{"formula": "LaZnGa", "sg": "Imm2", "xc": "r2SCAN+D3(BJ)+SOC", "DOS within ~0.2 eV of E_F [states/eV per atom]": 0.442}
{"formula": "TaV3Pd4", "sg": "I4mm", "xc": "r²SCAN", "volume per atom [Å³/atom]": 14.7}
{"formula": "CuGaSe2", "sg": "P63/mmc", "xc": "PBEsol", "compression modulus [GPa]": 60, "lab value": "CuGaSe2 (chalcopyrite, I-42d): bulk modulus = 71 GPa"}
{"formula": "V3PtN", "sg": "Pmmm", "xc": "PBEsol", "Θ_D (elastic) [K]": 509.4}
{"formula": "AgLi2PS4", "sg": "I-42m", "case": "+6.75% shear strain between [100] and [001]", "xc": "optB86b-vdW", "calculated smallest valence-to-conduction band gap at the same k-point [eV]": 2.486}
{"formula": "Mg2NiCu3", "sg": "R-3m", "xc": "PET-OMat-S (machine-learned potential)", "lowest ω_opt(Γ) (< 0 if imaginary) [cm-1]": 98.42}
{"formula": "InGa2P3", "sg": "P3m1", "case": "+0.8% isotropic strain within the (0001) plane", "xc": "GFN1-xTB (tight binding)", "volume per atom [Å³/atom]": 23.7}
{"formula": "Rb5AgO2Te", "sg": "P4/mmm", "xc": "r2SCAN+D4", "E_form [eV atom⁻¹]": -1.10}